First-principles data

When CsRbThPbS4 in P2/m is calculated with MACE-MPA-0 (machine-learned potential), the energy of formation is -1.4 eV per atom. We ran GGA-PBEsol on Mg3HfZr2Ir3Al3 in Imm2 and found that its volume is 16 Å³ per atom. We ran HSE on InAl5P6 in C222 (on the lattice of InAl5As6) and found that its calculated band gap is 2.5 eV. When CdO in Fm-3m (+1.6% biaxial strain in the (001) plane) is calculated with LAK, the energy relative to the unstrained cell is 3.422 meV/atom and the mean in-plane stress, positive in tension is 2.721 GPa.